Simulation summary

At the DFT (PBEsol) level, ordered InP0.25As0.75 in P3m1 shows a lowest zone-center optical phonon frequency (negative if imaginary) of 35.17 cm^-1, an average κ_L at 300 K of 20.46 W m⁻¹ K⁻¹, a 300 K lattice thermal conductivity (LTC) transverse to the c axis of 20.83 W m⁻¹ K⁻¹ and an orientation-averaged phonon thermal conductivity at 300 K for isotopically pure material of 20.49 W m⁻¹ K⁻¹. According to SevenNet-0 (machine-learned potential), Ba2Rh2Zn in R-3m (remark: doubtful: it relaxed to a cell whose proportions differ from the given one's by over 8%) has a lowest zone-center optical phonon frequency (negative if imaginary) of 32.70 cm^-1. According to DFT (PBEsol), anti-rutile Ti2N has a lowest zone-center optical phonon frequency (negative if imaginary) of 78.64 cm^-1. According to DFT (PBEsol), Pb3CdSnS5 in R3m (under uniaxial strain of +1% in the [0001] direction, other dimensions fixed) has a lowest zone-center optical phonon frequency (negative if imaginary) of 34.75 cm^-1. According to HISS, Tl4Bi in P-3m1 has a lowest zone-center optical phonon frequency (negative if imaginary) of 19.84 cm^-1. According to HSE06 hybrid DFT, CaInGe in P63/mmc has a lowest zone-center optical phonon frequency (negative if imaginary) of -79.40 cm^-1. At the DFT (PBEsol) level, RbK4AuSb2 in R-3m shows a lowest zone-center optical phonon frequency (negative if imaginary) of 36.84 cm^-1. According to PET-OMat-S (machine-learned potential), Cu2Sb-type MnAlGe (at a pressure of 20 GPa) has a lowest zone-center optical phonon frequency (negative if imaginary) of 140.8 cm^-1.